formula; space group; case; theory; net spin on the atom (in its Voronoi cell) [electrons]
4H-SiC; -; complex formed by silicon-site boron and a carbon monovacancy (B(Si)–V(C)), 4H polytype, charge 0, spin 1/2, on the hexagonal site of C and the quasi-cubic site of Si, about Cs symmetry, nucleus: Si with 4 C at 1.88 Å, 3.04 Å from the atom with the most spin; DD-PBE0 on HSE06 geometries; 0.019
diamond cubic Si; Fd-3m; zirconium interstitial defect (Zr(i)), charge +2, spin 1, about C3v symmetry, nucleus: Si with 4 Si at 2.32 to 2.46 Å and 1 Zr at 2.57 Å, 2.57 Å from the atom with the most spin; r²SCAN on HSE06 geometries; 0.074